Simulation summary

ZnCd$_3$Se$_4$ (space group Pm) | PET-OMAD-S (machine-learned potential) | Hill shear modulus 16.73 GPa | modulus of elasticity (Hill average) 45.44 GPa | Poisson's ratio (Voigt–Reuss–Hill average) 0.358 | longitudinal wave velocity of the polycrystalline aggregate 3.674 km/s | polycrystalline shear wave velocity 1.728 km/s | θ$_D$ from the mean sound velocity 193.9 K